DFT results

Within BEEF-vdW, AlGeTe3 [P21/m] (on the lattice of InGeTe3) is found to have a density of states within about 0.2 eV of the Fermi level of 0.395 states/eV per atom.
Mo₂TaNbAs₆ [Cm] was studied in r2SCAN+D3(BJ)+SOC, where its density of states within about 0.2 eV of the Fermi level equals 0.406 states/eV per atom.
Within DFT (r2SCAN), Ta2Zn [Fmmm] (+1% uniaxial strain along [010]) is found to have a density of states within about 0.2 eV of the Fermi level of 0.695 states/eV per atom, a mean Fermi velocity of 4.656 10⁵ m/s, an energy relative to the unstrained cell of 0.981 meV/atom and a uniaxial stress, positive in tension of 1.704 GPa.
Within DFT (r2SCAN), RuRhCo₂Al₄ [I4/mmm] (-1.5% biaxial strain in the (001) plane) is found to have a density of states within about 0.2 eV of the Fermi level of 0.240 states/eV per atom, an energy relative to the unstrained cell of 7.321 meV/atom and a mean in-plane stress, positive in tension of -6.468 GPa.
Within DFT (r2SCAN), Ti₂PtCuAl₂ [P-6m2] (-1.6% uniaxial strain along [1-100]) is found to have a density of states within about 0.2 eV of the Fermi level of 0.834 states/eV per atom, an energy relative to the unstrained cell of 2.600 meV/atom and a uniaxial stress, positive in tension of -3.298 GPa.
Within DFT-PBEsol, Y₂Hg₂In [P4/mbm] (-4.5% biaxial strain in the (100) plane) is found to have a density of states within about 0.2 eV of the Fermi level of 0.686 states/eV per atom, an energy relative to the unstrained cell of 31.33 meV/atom and a mean in-plane stress, positive in tension of -4.221 GPa.
Within MS-B86bl, V₂FeCo₃ [C2] (remark: doubtful) is found to have a density of states within about 0.2 eV of the Fermi level of 1.006 states/eV per atom, a spin polarisation near the Fermi level of -21.84 % and a largest spin moment on one atom of 2.100 μB.
Ti₃Ru₂Al [P4/mmm] (on the lattice of Ti3Cu2Al) was studied in r2SCAN+rVV10, where its density of states within about 0.2 eV of the Fermi level equals 0.797 states/eV per atom.
Within rev-vdW-DF2, VSn₂S₅Se [P3m1] is found to have a density of states within about 0.2 eV of the Fermi level of 0.248 states/eV per atom, a spin polarisation near the Fermi level of 90.05 % and a largest spin moment on one atom of 1.173 μB.
Ba₂OsP₂ [I4/mmm] (at 4 GPa) was studied in DFT (LDA), where its density of states within about 0.2 eV of the Fermi level equals 0.492 states/eV per atom, its spin polarisation near the Fermi level equals -27.48 % and its largest spin moment on one atom equals 0.321 μB.
Within DFT (r2SCAN), Y2Ag5Si2 [P4/mmm] (on the lattice of Y2Pd5Si2) is found to have a density of states within about 0.2 eV of the Fermi level of 0.470 states/eV per atom.
Sc₂HfTiRu₂Co₂ [P4mm] was studied in DFT (r2SCAN), where its density of states within about 0.2 eV of the Fermi level equals 0.391 states/eV per atom, its spin polarisation near the Fermi level equals 39.02 % and its largest spin moment on one atom equals 1.240 μB.
Within optB88-vdW, YC (yttrium monocarbide) [Cmcm] is found to have a density of states within about 0.2 eV of the Fermi level of 0.487 states/eV per atom and a mean Fermi velocity of 4.513 10⁵ m/s.
Within BEEF-vdW, TaPt2Ni [I4/mmm] (+2% uniaxial strain along [001]) is found to have a density of states within about 0.2 eV of the Fermi level of 0.435 states/eV per atom, a mean Fermi velocity of 4.751 10⁵ m/s, an energy relative to the unstrained cell of 4.245 meV/atom and a uniaxial stress, positive in tension of 4.625 GPa.
γ-molybdenum monocarbide [P-6m2] was studied in MS2, where its density of states within about 0.2 eV of the Fermi level equals 0.201 states/eV per atom and its mean Fermi velocity equals 5.621 10⁵ m/s.
Within DFT (r2SCAN), VMoPt₄ [Pmmm] is found to have a density of states within about 0.2 eV of the Fermi level of 0.627 states/eV per atom.
Ru₄IrRhSi₂ [P-4m2] was studied in vdW-DF2, where its density of states within about 0.2 eV of the Fermi level equals 1.097 states/eV per atom.
Within WC, LaPtPb₂Si [I4mm] (+2.4% uniaxial strain along [110]) is found to have a density of states within about 0.2 eV of the Fermi level of 0.321 states/eV per atom.
ScIr₂Cd [Fm-3m] was studied in DFT (r2SCAN), where its density of states within about 0.2 eV of the Fermi level equals 0.459 states/eV per atom, its mean Fermi velocity equals 6.965 10⁵ m/s, its shear modulus (Hill average) equals 67.39 GPa, its Young's modulus (Hill average) equals 180.0 GPa, its elastic constant C11 equals 228.7 GPa and its elastic constant C12 equals 158.7 GPa.
Y2CoIr2Au [C2/m] was studied in DFT-PBEsol, where its density of states within about 0.2 eV of the Fermi level equals 0.945 states/eV per atom, its spin polarisation near the Fermi level equals -32.06 % and its largest spin moment on one atom equals 1.281 μB.
Within DFT-PBEsol, Fe₇Pt [Cmmm] (-1% biaxial strain in the (010) plane) is found to have a density of states within about 0.2 eV of the Fermi level of 0.924 states/eV per atom, a spin polarisation near the Fermi level of 13.49 %, a largest spin moment on one atom of 2.548 μB and a mean in-plane stress, positive in tension of -4.434 GPa.
Within DFT (r2SCAN), Mn₂CoInN [P4/mmm] (+2% biaxial strain in the (001) plane, other dimensions held) is found to have a density of states within about 0.2 eV of the Fermi level of 0.586 states/eV per atom, a spin polarisation near the Fermi level of -65.31 % and a largest spin moment on one atom of 3.094 μB.
Within WC, TaCu4Al3 [P4/mmm] is found to have a density of states within about 0.2 eV of the Fermi level of 0.243 states/eV per atom.
Within HSE12, MgY₂Ni₄Si₃ [P-4m2] (+1% biaxial strain in the (110) plane) is found to have a density of states within about 0.2 eV of the Fermi level of 0.329 states/eV per atom.
Within DFT-PBEsol, LaCoGe [P4/nmm] is found to have a density of states within about 0.2 eV of the Fermi level of 0.586 states/eV per atom, a spin polarisation near the Fermi level of 25.92 %, a largest spin moment on one atom of 0.449 μB, a magnetocrystalline anisotropy (positive for an easy axis) of -0.026 meV/atom, a magnetocrystalline anisotropy per volume (positive for an easy axis) of -0.209 MJ/m³ and an orbital moment of the most magnetic element of 0.019 μB.
WRu₃CoSi₅ [P4mm] was studied in DFT (r2SCAN), where its density of states within about 0.2 eV of the Fermi level equals 0.455 states/eV per atom.
Within SCAN+rVV10, Pd₇Al [I4/mmm] (+1.6% biaxial strain in the (001) plane) is found to have a density of states within about 0.2 eV of the Fermi level of 1.084 states/eV per atom.
Ta₂MoSe₄Te₂ [P3m1] (+4.5% biaxial strain in the (0001) plane, other dimensions held) was studied in rVV10, where its density of states within about 0.2 eV of the Fermi level equals 0.781 states/eV per atom, its energy relative to the unstrained cell equals 48.68 meV/atom and its mean in-plane stress, positive in tension equals 6.318 GPa.
Cd₄ZnO₅ [I4] was studied in LDA (VWN), where its density of states within about 0.2 eV of the Fermi level equals 0.207 states/eV per atom.
Within DFT-PBEsol, In₂CuTiS₄ [Amm2] (on the lattice of In2CuMnS4) is found to have a density of states within about 0.2 eV of the Fermi level of 0.510 states/eV per atom, a spin polarisation near the Fermi level of 29.07 % and a largest spin moment on one atom of 0.404 μB.
Within SOGGA, Ge2PbC2 [C2/m] (remark: doubtful: the k-mesh, or the interpolation on it, may be too coarse) is found to have a density of states within about 0.2 eV of the Fermi level of 0.320 states/eV per atom.
Within DFT (r2SCAN), InGa₃BAs₅ [R3m] (at 8 GPa) is found to have a density of states within about 0.2 eV of the Fermi level of 0.024 states/eV per atom.